Computed values

Sn2CdCa (space group Amm2) by DFT (PBEsol) -> E_f -0.28 eV/atom
InCuAu2 (space group P3m1) by DFT (PBEsol) -> E_f 0.07 eV/atom